HSE06+D3(BJ) run on Mo3Re2S7Te3 (Cm), 2D form, 1 layer finished: calculated energy gap = 0.7 eV
DFT-HSE06 run on Au6In3Sb2 (P21/c), (001) slab, 4.9 Å film finished: calculated energy gap = 0.0 eV
r²SCAN+D3(BJ)-ATM run on YZn2Ga (P63/mmc), (10-10) slab, 3.7 Å film finished: calculated energy gap = 0.0 eV
HISS run on AgSn5Sb4 (I4/mmm), (100) surface, 6.0 Å film finished: calculated energy gap = 0.0 eV
HSE06+D3(BJ) run on ThOPo (P4/nmm) finished: calculated energy gap = 1.2 eV
DFT-PBEsol run on SrAgBiSe3 (P21/m), (010) slab, 8.4 Å film finished: calculated energy gap = 1.3 eV
HISS run on Pt4AgCu5 (P4/mmm) finished: calculated energy gap = 0.0 eV
HSEsol run on LiAgSO4 (I-4), (100) slab, 12.7 Å film finished: calculated energy gap = 4.6 eV